Calculations on a surface Ru atom (bonded to 9 Ru, and to Cl of the adsorbate; level with the adsorbate-free surface's top heavy atom; one of 7 alike) beside the adsorbed product of the step WCl4* → WCl3* + Cl* (earlier: WCl5 dissociates at its bond to Cl) on bare Ru(0001) (coverage 0.99 per nm²) with r²SCAN+rVV10 (remark: the product may have lower forms) yield a minimum Ru–Ru bond length of 2.56 Å, a maximum Ru–Ru bond length of 2.73 Å and an interatomic distance of the Ru-Cl bond (substrate to adsorbate) of 2.47 Å.